Calculated properties

| crystal | space group | case | theory | VBM depth below vacuum [eV] |
|---|---|---|---|---|
| α-cristobalite GeO2 | P41212 | (001) surface, 7.3 Å film | PW91 | 8.13 |
| LaSO | Cmce | (110) surface, 5.4 Å film | PBE0@PBE | 5.09 |
| NbGaO4 | Cmmm | (010) slab, 10.0 Å slab | PBEsol | 7.25 |
| CuPt-ordered Ga2PAs | R3m | (11-20) slab, 4.0 Å slab | PBE | 5.40 |